First-principles data

formula & system & theory & remark & highest harmonic wavenumber of H [cm-1] & Bader charge on H [e] \\
\hline
H_O in a-SnZnO (Sn:Zn = 1:2) & H bound to Sn/Zn at 1.73/2.13 Å, q = -1, no O closer to H than the one at 2.55 Å & r²SCAN & a learned potential made the glass; this method's wavenumbers just missed their lab check & 1839 & -0.39 \\
H_O (one H on an O site) in amorphous In-Ga-Mg oxide with In:Ga:Mg = 1:1:1 & H bound to In/Mg at 1.85/2.00 Å, q = -1, no O closer to H than the one at 2.44 Å & r²SCAN & a learned potential made the glass; this method's wavenumbers just missed their lab check & 1392 & -0.54 \\